DFT results

gaseous CBrI3, name: bromotriiodomethane by ωB97X-D3(BJ) → R_C–Br 1.921 Å, centre-to-ligand C–I distance 2.119 Å, narrowest Br–C–I angle 109 degrees, largest bromine–carbon–iodine bond angle 110 degrees, minimum bond angle θ(I–C–I) 109 degrees, θ_max(I–C–I) 110 degrees
gaseous CBr2I⁻, singlet, anion of: dibromoiodomethyl radical by ωB97X-D3(BJ) → centre-to-ligand C–Br distance 2.017 Å, R_C–I 2.226 Å, θ(Br–C–Br) 104 degrees, bromine–carbon–iodine angle 104 degrees
gaseous BrCN⁻, doublet, anion of: cyanogen bromide by ωB97X-D3(BJ) → R_C–Br 2.500 Å, R_C–N 1.163 Å, bromine–carbon–nitrogen angle 178 degrees
transition state of the gas-phase reaction MoO2Br2 + Si(OCH3)(OSiH3)3 → MoO2(OSi(OSiH3)3)Br + CH3Br, singlet path; second reactant: a molecular model of a methoxy group; surface modeled: silica by ωB97X-D3(BJ) → forming C–Br bond length 2.66 Å, BO_Mayer(C–Br) of the forming bond 0.42
gaseous BrCN⁺, doublet, cation of: cyanogen bromide by ωB97X-D3(BJ) → R_C–Br 1.720 Å, R_C–N 1.186 Å, bromine–carbon–nitrogen angle 180 degrees